{"formula": "Li2 S2 Se2 Si1 Zn1", "sg": "C2, No. 5", "xc": "rev-vdW-DF2", "calculated band-gap energy [eV]": 2.89}
{"formula": "Br6 Ti1 V1", "sg": "P-31m, No. 162", "case": "constrained to the HfVBr6 lattice", "xc": "rVV10", "magnetic moment per atom [μB/atom]": 0.00}
{"formula": "Hf1 Ir1 Sn1", "sg": "F-43m, No. 216", "xc": "DFT-r2SCAN", "electron-phonon resistivity at 300 K [μΩ·cm]": 62.1}
{"formula": "Au1 Ca2 Mg1", "sg": "P4/mmm, No. 123", "case": "constrained to the Ca2AuAg lattice", "xc": "DFT-r2SCAN", "mean NN distance [Å]": 3.155, "Mg-site bond length averaged over the 8 nearest neighbours [Å]": 3.155}